LiCuH₂ (R-3m) (initial symmetry C2/m) was studied in PBE, where its energy relative to the P4/mmm structure equals -14.77 meV/atom.
Within MACE-MPA-0 (machine-learned potential), Si₂GeO₆ (C2) (ε_biax = +1.6% in the (010) plane) is found to have an energy relative to the unstrained cell of 2.481 meV/atom and a mean in-plane stress, positive in tension of 1.799 GPa.